Simulation summary

Calculations on SrYGaTe4 (space group P-31m) with r2SCAN yield a volume of 38 Å³ per atom. With r2SCAN+rVV10, we obtain for Y2Pt2Te5 (space group P-1) an energy of formation of -1.0 eV per atom. With r2SCAN+U, we obtain for the Mn2MoO5(112) surface (space group I41/amd) a surface energy of 0.6 J/m². With r2SCAN+rVV10, we obtain for MgAuInSe2 (space group P21/m) an energy of formation of -0.8 eV per atom.